First-principles data

formula; space group; system; theory; remark; result
zinc-blende CdS; -; S-site Si (Si_S), with the pure elements as reservoirs; rev-vdW-DF2 with HSE06 band edges; not checked against measurements; "formation energy with Fermi level in mid gap 3.78 eV; most stable charge with Fermi level in mid gap 2 e"
tetragonal BaTiO₃; #99; N interstitial (Nᵢ), with the pure elements as reservoirs; r²SCAN with HSE06 band edges; "the perfect host is probably unstable at 0 K; a lower state may be missing; not checked against measurements"; "formation energy with Fermi level in mid gap 4.31 eV; most stable charge with Fermi level in mid gap 2 e"
B-Ta2O5; C2/c; Rh on Ta's site, with the pure elements as reservoirs; rev-vdW-DF2 with HSE06 band edges; not checked against measurements; "formation energy with Fermi level in mid gap 8.51 eV; most stable charge with Fermi level in mid gap -2 e"
orthorhombic HfO₂; #29; Hf-site Pb (Pb_Hf), with the pure elements as reservoirs; r²SCAN with HSE06 band edges; not checked against measurements; "formation energy with Fermi level in mid gap 8.96 eV; most stable charge with Fermi level in mid gap -2 e"
ferroelectric LiNbO₃; -; Nb-site Sb (Sb_Nb), with the pure elements as reservoirs; r²SCAN with HSE06 band edges; not checked against measurements; "formation energy with Fermi level in mid gap 4.92 eV; most stable charge with Fermi level in mid gap 0.00 e"
rutile SnO₂; -; Sn-site K (K_Sn), with the pure elements as reservoirs; r²SCAN with HSE06 band edges + a polaron self-interaction correction; not checked against measurements; "formation energy with Fermi level in mid gap 9.51 eV; most stable charge with Fermi level in mid gap -2 e"
tetragonal GeSi₃; #115; Mo interstitial (Moᵢ), an ordered alloy, with the pure elements as reservoirs; hybrid DFT (HSE06); "a lower state may be missing; a hybrid suits this metal reservoir poorly; not checked against measurements"; "formation energy with Fermi level in mid gap 2.50 eV; most stable charge with Fermi level in mid gap 0.00 e; formation energy with Fermi level at valence band top (charge +1) 2.19 eV; formation energy with Fermi level at valence band top (charge 0) 2.50 eV"
romarchite (SnO); -; Co interstitial (Coᵢ), with the pure elements as reservoirs; rev-vdW-DF2 with HSE06 band edges; "an unsure finite-size correction; a lower state may be missing; not checked against measurements"; "formation energy with Fermi level in mid gap 2.70 eV; most stable charge with Fermi level in mid gap 1 e"
wurtzite InN; P63mc; interstitial W, with the pure elements as reservoirs; r²SCAN with HSE06 band edges; "an unsure finite-size correction; a lower state may be missing; the guest may have taken a host atom's site; not checked against measurements"; "formation energy with Fermi level in mid gap 0.94 eV; most stable charge with Fermi level in mid gap 6 e"
LiNbO3-type LiTaO₃; -; Cl interstitial (Clᵢ), with the pure elements as reservoirs; hybrid DFT (HSE06); "a lower state may be missing; not checked against measurements"; "formation energy with Fermi level in mid gap 4.36 eV; most stable charge with Fermi level in mid gap -1 e; formation energy with Fermi level at valence band top (charge -1) 7.10 eV"
3C-SiC; -; Ag interstitial (Agᵢ), with the pure elements as reservoirs; hybrid DFT (HSE06); "a lower state may be missing; not checked against measurements"; "formation energy with Fermi level in mid gap 9.44 eV; most stable charge with Fermi level in mid gap 1 e; formation energy with Fermi level at valence band top (charge +1) 8.32 eV"
Ge; -; Ru interstitial (Ruᵢ), with the pure elements as reservoirs; hybrid DFT (HSE06); "an unsure finite-size correction; a lower state may be missing; a hybrid suits this metal reservoir poorly; not checked against measurements"; "formation energy with Fermi level in mid gap 3.07 eV; most stable charge with Fermi level in mid gap -1 e; formation energy with Fermi level at valence band top (charge +1) 2.75 eV; formation energy with Fermi level at valence band top (charge 0) 3.07 eV; formation energy with Fermi level at valence band top (charge -1) 3.45 eV"
hexagonal BN; -; Ar interstitial (Arᵢ), with the pure elements as reservoirs; hybrid DFT (HSE06); "a lower state may be missing; not checked against measurements"; "formation energy with Fermi level in mid gap 4.51 eV; most stable charge with Fermi level in mid gap 0.00 e; formation energy with Fermi level at valence band top (charge 0) 4.51 eV"
InAs; -; Au interstitial (Auᵢ), with the pure elements as reservoirs; hybrid DFT (HSE06); "a lower state may be missing; not checked against measurements"; "formation energy with Fermi level in mid gap 1.24 eV; most stable charge with Fermi level in mid gap 1 e; formation energy with Fermi level at valence band top (charge +1) 1.03 eV"
sinoite (Si₂ON₂); -; Si-site Pb (Pb_Si), with the pure elements as reservoirs; rev-vdW-DF2 with HSE06 band edges; "not converged with the cell's size; not checked against measurements"; "formation energy with Fermi level in mid gap 7.07 eV; most stable charge with Fermi level in mid gap 0.00 e"
hexagonal La₂O₃; -; O-site Se (Se_O), on the 1a site with 6 La + 6 O neighbours at a mean 2.94 Å, with the pure elements as reservoirs; hybrid DFT (HSE06); not checked against measurements; "formation energy with Fermi level in mid gap 2.92 eV; most stable charge with Fermi level in mid gap 0.00 e; formation energy with Fermi level at valence band top (charge 0) 2.92 eV"